Calculated properties

[LAK ΔSCF on r2SCAN geometries] amorphous indium gallium oxide with an atomic In:Ga ratio of 2:1, In atom (neighbours O at 2.03, 2.12, 2.14, 2.14, 2.48 and 2.52 Å; nearest metal Ga at 3.16 Å; 2.4 Å from the defect) at interstitial H (charge +1; as a hydroxyl; nearest metals Ga at 2.4 Å, In at 2.4 Å, Ga at 2.6 Å, Ga at 2.6 Å and In at 2.8 Å) (remark: not checked against measurements; a learned potential made the glass; includes a lasting rearrangement of the glass; without the cell's charged background, about 0.2 eV higher per unit of positive charge): ΔEB(In 3d) with respect to the pristine-film In average = 0.24 eV
[r2SCAN+rVV10] individual Ca atom on free-standing graphene with a pore-6 defect (six atoms of one ring removed), its 6 edge atoms each decorated with a single H, adsorption site, 72-atom periodic sheet: φ on the metal-atom side = 3.32 eV
[harmonic transition-state theory on optB88-vdW//rev-vdW-DF2] CH₃C(O)CHCCH* → CH₃CCHCCH* + O* on Mo(321) (remark: the same calculation in rev-vdW-DF2 missed its lab check on barriers): log10 of the forward rate constant in s⁻¹ at 200 °C = 9.4, log10 of the forward rate constant in s⁻¹ at 300 °C = 10.0, log10 of the forward rate constant in s⁻¹ at 400 °C = 10.4, log10 of the reverse rate coefficient in s⁻¹ per surface site at 300 °C, for unit coverages of the reacting species = -3.1
[DFT-LDA] wurtzite GaN with Zn on 16.7% of the cation sites and Sn on 16.7% of the cation sites, stress-free, one quasi-random Ga32Zn8Sn8N48 cell, single domain (remark: not checked against measurements; the gap is narrow, which makes responses unsure): elastic stiffness coefficient c11 (Voigt notation) = 318 GPa, elastic stiffness coefficient c12 (Voigt notation) = 131 GPa, elastic stiffness coefficient c13 (Voigt notation) = 100 GPa, elastic stiffness coefficient c33 (Voigt notation) = 349 GPa, elastic stiffness coefficient c44 (Voigt notation) = 80 GPa
[rev-vdW-DF2] otherwise H-terminated Si(001)-2×1, band of the rock of SiH3 bonded to Si (2 modes per cell) at the reacting site after the step Si2H6(g) → SiH3* + SiH3* (at neighbouring atoms of two dimers in one row (bare Si and bare Ge)), simulation cell of 2.4 nm² (remark: the product may have lower forms): intensity-weighted mean harmonic frequency = 501 1/cm
[CCSD(T)//ωB97X-D3(BJ)] electron-attachment-induced fragmentation of vapor-phase FeOBr₂ into FeBr₂⁻ and neutral O (remark: not checked against measurements; some of this molecule's thresholds have a large triples correction): 0 K thermochemical threshold energy = 0.41 eV
[ωB97X-D3(BJ)] gaseous HfHI3: μ = 0.49 D
[transition-state theory on ωB97M-V//r2SCAN+rVV10] OH-terminated amorphous SiO₂ (4.1 OH nm⁻²), (2,4-dimethylpentadienyl)(ethylcyclopentadienyl)ruthenium adsorbed on a full inhibitor layer of bis(dimethylamino)dimethylsilane (bound by SiMe2(NMe2)2 + H* → SiC4H12N* + C2H7N; 2.1 per nm²), 1.45 nm² supercell, gas pressure 10 Pa (remark: not checked against measurements; one patch of a glass that a learned potential made; the slab has a lower form; with estimated vibrations): log10 of the fractional coverage of physisorbed or chemisorbed intact molecules in equilibrium with the gas at 250 °C, not counting reactions = -6.9
[HSE06 ΔSCF on r2SCAN+rVV10 geometries] NH₂/NH-terminated β-Si₃N₄(0001) with 6.0 NH₂ nm⁻² and 6.0 NH nm⁻², N atom (in Cl4H5HfN3Ta; bonded to H, Ta and Hf) of the adsorbed product of the step Hf-N-H* + TaCl5 → Hf-N-TaCl4* + HCl (earlier: HfCl4 binds at N-H and loses Cl as HCl, then NH3 replaces the grafted group's Cl with NH2, releasing HCl (three times)), areal coverage of 0.67 per square nanometer (remark: its lab check passed, but had no case like this; the product may have lower forms): binding energy Eb of the nitrogen 1s level with respect to the vacuum level of the surface without adsorbates (calibrated to one measured line) = 400.02 eV, N 1s core-level shift with respect to the substrate line = -0.41 eV
[scalar-relativistic ωB97M-V] palladium–hafnium neutral-atom pair in isolation, lowest-energy state found, with respect to the isolated atoms (remark: not checked against measurements): two-body interaction energy at 0.35 Å separation = 10949.6 eV, two-body interaction energy at 0.4 Å separation = 7480.3 eV, two-body interaction energy at 0.45 Å separation = 5189.1 eV, two-body interaction energy at 0.5 Å separation = 3643.5 eV, two-body interaction energy at 0.6 Å separation = 1938.3 eV, two-body interaction energy at 0.7 Å separation = 1100.6 eV
[PBE0-D3(BJ)/SMD//B3LYP-D4] the aqueous cleavage of the Si-O bond of Si(OSiH3)F2-OSiH3 (a cluster model of SiO2) by water (helped by ethylenediamine), 3 further explicit waters, etchant at 1 mol/L, associative path (remark: this method missed its lab check): Gibbs free energy of the reactant complex relative to the separated reactants at 25 °C = 31.3 kJ mol⁻¹, Gibbs free energy of the first transition state (Si-O bond formation) relative to the separated reactants at 25 °C = 39.9 kJ mol⁻¹, ΔG(INT1, adduct) at 25 °C relative to separated reactants = 21.6 kJ mol⁻¹, Gibbs energy ΔG at 25 °C of transition state 2 (2 hydrogen transfers) referenced to infinitely separated reactants = 16.0 kJ mol⁻¹, free energy of intermediate 2 (an adduct) with respect to the isolated reactants at 25 °C = -26.6 kJ mol⁻¹, G(INT3, adduct) − G(separated reactants) at 25 °C = -12.1 kJ mol⁻¹
[r2SCAN meta-GGA] wurtzite GaN (P63mc), B on Ga's site next to Mg on Ga's site, charge -1, C1 symmetry, local vibrational mode: the 3rd highest of 8 (remark: may lie within the host's longitudinal optical band): isotopic shift Δν in the harmonic approximation (¹⁰B relative to ¹¹B at the B atom of the defect) = 10.8 1/cm
[r2SCAN ΔSCF] a-InGaZnO (In:Ga:Zn = 2:1:2), O atom (of a hydroxyl; neighbours In at 2.08 Å (which has 4 O), In at 2.15 Å (6 O); H at 0.985 Å; 0.98 Å from the defect) at interstitial H (charge +1; as a hydroxyl; nearest metals Ga at 2.4 Å, In at 2.4 Å, In at 2.7 Å, Zn at 2.8 Å and Zn at 3.0 Å) (remark: a learned potential made the glass; without the cell's charged background, about 0.2 eV higher per unit of positive charge): ΔEB(O 1s) with respect to the pristine-film O average = 1.09 eV
[r2SCAN meta-GGA] a-InGaZnO (In:Ga:Zn = 2:1:1), In atom (bonded to 6 O; 2.77 Å from the defect) at an O vacancy holding two H (charge +2; as one H on metal and a hydroxyl; the missing O was bonded to 1 In, 1 Ga and 1 Zn; nearest metals Ga at 1.8 Å, Zn at 2.1 Å, In at 2.1 Å, Ga at 3.0 Å and Zn at 3.6 Å) (remark: not checked against measurements; a learned potential made the glass; includes a lasting rearrangement of the glass; without the cell's charged background, about 0.2 eV higher per unit of positive charge; with the core hole its sign may differ): In 1s XPS binding energy shift (initial-state approximation) referenced to the mean of all In sites in the defect-free film = 0.24 eV, In 1s binding energy shift in the initial-state approximation, relative to the same atom without the defect = 0.15 eV
[r2SCAN+rVV10] bare GaAs(110), etch step HCl(g) → Cl (on 1 Ga) + H (on 1 As) (HCl splitting its H-Cl bond, starting over Ga and As), 1.35 nm² cell (remark: charges from the smooth valence density): net Bader charge on the atoms originating from the gas at the transition state = -0.30 e, summed Bader partial charge of the atoms supplied by the gas (after reaction, before product desorption) = -0.81 e
[r2SCAN ΔSCF on r2SCAN+rVV10 geometries] clean amorphous InGaZnO₄ surface, Ga atom (in C2H6Ga; bonded to 2 C, and to 2 O of the surface) of reacted GaMe3 (split into C2H6Ga (on O) and CH3 (on Ga)), areal coverage of 0.86 per square nanometer (remark: not checked against measurements; one small patch, and a learned potential made the glass; other products may be lower): Ga 2p3/2 core-level shift with respect to Ga bound to 3 C in gaseous Ga(CH3)3 = -0.15 eV, initial-state part of the Ga 2p3/2 shift (relative to Ga bonded to 3 C in gaseous GaMe3) = 0.98 eV, final-state (screening) part of the Ga 2p3/2 shift (relative to Ga bonded to 3 C in gaseous GaMe3) = -1.13 eV
[PBEsol ΔSCF on r2SCAN geometries] AlN, H–N complex (Hᵢ–Nᵢ), charge 0, atom: N with 4 Al at 1.84 to 1.89 Å, 2.5 Å from the defect (remark: such values missed their lab check): ΔEB(N 1s) relative to the perfect crystal = -0.31 eV
[RPBE//rev-vdW-DF2] the reaction Co(EtCp)* + H* → Co* + EtCpH* on Si-terminated CoSi2(111), EtCpH: 1-ethylcyclopentadiene (remark: this method puts whole depositions too far uphill): ΔE_rxn (species adsorbed separately) = 1.26 eV
[r2SCAN meta-GGA] W (Im-3m), in biaxial tension in (100), equal strains in the plane, free along its normal: d(W–W) of the most stretched bond at a biaxial strain of 9% = 3.452 Å, d(W–W) of the most stretched bond at a biaxial strain of 9.5% = 3.468 Å, d(W–W) of the most stretched bond at a biaxial strain of 10% = 3.484 Å
[r2SCAN on HSE06 geometries] zinc blende Si₀.₅Ge₀.₅, germanium–silicon divacancy (V_Ge–V_Si), an ordered alloy, charge -1, spin 1/2, about C1 symmetry, nucleus: Ge with 3 Si at 2.39 to 2.41 Å, with the most spin (remark: the ground state is unsure; sensitive to the k-mesh; rough, as it's sensitive to the k-mesh; the isotropic part lacks core polarization): isotropic ⁷³Ge hyperfine constant = -97.7 MHz, ⁷³Ge axial hyperfine parameter b (defined by A∥ = a + 2b) = -12.8 MHz
[optB88-vdW//rev-vdW-DF2] N(CH₃)₂-covered Si-terminated C54-TiSi₂(111), A = 1.36 nm² (remark: not checked against measurements; the surface itself rearranges): E_f/adsorbate (mean) at 5.9 per nm², gas references CH₄, NH₃ and H₂ = 1.43 eV
[HSEsol] Cu2O (Pn-3m), interstitial H next to interstitial H, in its lowest form at each charge (remark: not checked against measurements): lowest principal value of the force dipole tensor at defect charge q = 0 (positive when it dilates the crystal) = 5.9 eV, intermediate eigenvalue of the elastic dipole tensor in charge state 0 (positive for lattice expansion) = 7.4 eV, highest principal component of the elastic dipole tensor, P_max (charge state 0, positive for expansion of the host) = 13.1 eV
[PBE0-D3(BJ)] gaseous InCl2(NHiPr): In-L bond length (L bound through Cl) = 2.313 Å, In-L bond length (L bound through N) = 2.005 Å, central In atomic charge from intrinsic atomic orbitals = 1.01 e, q(In) of the central atom from Bader analysis = 1.60 e
[r2SCAN meta-GGA] polar orthorhombic (Pca21) ZrO2 with Gd on 12.5% of the cation sites, Ge on 6.25% of the cation sites and compensating vacancies on 3.12% of the O sites, stress-free, one quasi-random Zr26Gd4Ge2O62 cell, single domain, axis 1 the long one and 3 along the polarization as counted from fluorite (remark: not checked against measurements; the polar phase is strongly distorted): elastic stiffness coefficient c11 (Voigt notation) = 278 GPa, elastic stiffness coefficient c22 (Voigt notation) = 355 GPa, elastic stiffness coefficient c33 (Voigt notation) = 343 GPa, elastic stiffness coefficient c23 (Voigt notation) = 115 GPa, elastic stiffness coefficient c13 (Voigt notation) = 92 GPa, elastic stiffness coefficient c12 (Voigt notation) = 111 GPa
[r2SCAN+rVV10//rev-vdW-DF2] adsorbed CH₂CCHCC on Al/Rh-terminated RhAl(110) (remark: the same calculation in rev-vdW-DF2 missed its lab check): E_form using CH₄ gas and H₂ gas as references = 7.79 eV
[rev-vdW-DF2] Cp adlayer on Si-terminated Mo₅Si₃(110), A = 1.01 nm²: work function at a coverage of 4.0 per nm² = 4.17 eV, layer-averaged Bader charge of the adsorbates at a surface density of 4.0 nm⁻² = -0.97 e, work function at a coverage of 5.0 per nm² = 4.18 eV, layer-averaged Bader charge of the adsorbates at a surface density of 5.0 nm⁻² = -0.71 e
[r2SCAN on r2SCAN+rVV10 geometries] clean (010) face of orthorhombic NiSi (Pnma, shortest axis b), surface Si atom (bonded to 3 Ni, and to O and Ru of the adsorbate; 0.2 Å above the adsorbate-free surface's top heavy atom) beside reacted RuO4 (split into O3Ru (on Ni and Si) and O (on Si)), areal coverage of 0.89 per square nanometer (remark: the thin slab distorts; the surface is metastable, as it has a lower form; other products may be lower): net Bader charge of the silicon atom in the ground state = 1.11 e, Si Bader charge (core-hole state, incl. hole charge) = 0.46 e
[r2SCAN+rVV10] single Ti adatom on free-standing monolayer h-BN with one B monovacancy under 6% biaxial tensile strain, adsorption site, 71-atom periodic sheet: HOMO energy relative to the vacuum level on the atom's side = -4.19 eV, E_LUMO − E_vac (atom side) = -2.39 eV
[TASK on r2SCAN geometries] β-Ga₂O₃ (C2/m) containing In_Ga defects at 6.3×10²⁰ cm⁻³ (1.67% of all Ga sites), uncharged dopants in a regular array, each next to 6 oxygen atoms, r2SCAN lattice as before doping, SOC ignored (remark: the same calculation in HSE06 missed its lab check): calculated doping-induced band gap change between the host-like band edges = 0.009 eV
[r2SCAN + defect scattering theory] hexagonal TaSi₂ (P6₂22, no. 180), off-center substitutional N at the Si site (remark: not checked against measurements): average residual resistivity per at.% over crystal directions, dilute limit = 68.6 μΩ cm per at.%, specific residual resistivity along the a axis (dilute limit) = 72.0 μΩ cm per at.%, Δρ0,c per at.% in the dilute limit = 61.7 μΩ cm per at.%
[HSE06+rVV10 on r2SCAN+rVV10 geometries] one Sr atom on free-standing pristine monolayer 1T-ZrS2 (remark: not checked against measurements; may not be converged; assumes that the spin changes freely): activation energy for penetration of the sheet from the site where it lands = 5.53 eV
[DFT (PBEsol)] carbon incorporated interstitially at the coincidence phase boundary between (110)-oriented RuAl and (0001)-oriented titanium, one impurity atom per 1.26 nm², near-coincidence match of 10:18 surface cells, in-plane rotation 5.3°, misfit accommodated by straining the titanium -2.2% and -4.2% (remark: the same calculation in r2SCAN missed its lab check; an idealized interface, with no sites tried inside the Ti; a lower, rearranged form isn't counted; the conductor would break within itself first): Rice-Wang strengthening energy per solute atom (positive = strengthening, negative = embrittling), solute remaining on the Ti surface = 0.02 eV